compound & symmetry & system & theory & density of electronic states g(E) within roughly 0.4 eV on either side of the Fermi level [states/eV per atom] \\
\hline
RhSc2GeSi & C2/m & neutral Sc monovacancy (6-fold site), 30-atom simulation cell & r²SCAN+SOC & 0.485 \\